First-principles data

r2SCAN meta-GGA run on orthorhombic barium aluminum germanide (Ba7Al4Ge9) (Fmm2) finished: volume = 29.1 Å3/atom
r2SCAN meta-GGA run on monoclinic magnesium tantalum silicide (MgTa11Si24) (C2) finished: magnetic moment per atom = 0.00 μ_B/atom
r²SCAN+U+rVV10 run on monoclinic MnNbOF5·4H2O (P2_1) finished: magnetic moment per atom = 0.00 μ_B/atom
r²SCAN+rVV10 run on molybdenite (MoS2) (P6_3/mmc) finished: mass per unit volume = 4.86 g/cm^3, energy relative to competing phases = 5 meV per atom, crystal binding energy relative to isolated atoms = 5.04 eV per atom; vs measured: density = 5060 kg/m³ (hexagonal, 298 K), cohesive energy = 5.13 eV per atom (heats of formation)
r²SCAN+rVV10 run on rhombohedral ScSbS3 (R3m) finished: bulk modulus B0 = 40 GPa
HSE06 hybrid DFT run on CdTiO3 (Pna21) finished: magnetic moment per atom = 0.00 μ_B/atom
r²SCAN+rVV10 run on ZnGa2SiP4 (I-42m) finished: magnetic moment per atom = 0.00 μ_B/atom
r2SCAN meta-GGA run on monoclinic lithium chromium oxide (Li4CrO5) (C2/c) finished: modulus of elasticity in shear = 40 GPa, Young's modulus of elasticity = 104 GPa